{"formula": "Ru growth on Ru(10-15) by thermal ALD with sequential pulses of Ru(η6-ethylbenzene)(η4-1,3-cyclohexadiene) and H2O", "case": "doses: 10 Pa for 2 s then 100 Pa for 10 s, with 5 s purges, PhEt: ethylbenzene, chd: 1,3-cyclohexadiene", "xc": "a mean-field microkinetic model on RPBE//rev-vdW-DF2 (worse than guessing on published processes)", "remark": "this model missed its lab check; every site acts as a step edge in the model; the precursor already loosens a ligand as it lands; the model has no sink for the precursor's carbon, so any that stays limits growth; unlimited, CVD-like growth from an endless supply of gas", "net Ru growth per cycle at 300 °C [atoms/nm²]": 28, "net Ru growth per cycle at 400 °C [atoms/nm²]": 1500}
{"formula": "three-step RuH2(PF3)4/SiCl4/H2 thermal ALD process for RuSi on Ru/Si-terminated RuSi(110) (CsCl structure)", "case": "doses: 10 Pa for 2 s then 100 Pa for 10 s then 100 Pa for 10 s, with 5 s purges", "xc": "a mean-field microkinetic model on optB88-vdW//rev-vdW-DF2 (worse than guessing on published processes)", "remark": "this model missed its lab check; growth from the precursor alone may be false; self-limited growth, off the film's composition, with solid RuP favoured; growth that counts as self-limited may still rise with the dose", "net Ru growth per cycle at 300 °C [atoms/nm²]": 7.8, "net Si growth per cycle at 300 °C [atoms/nm²]": 1.7}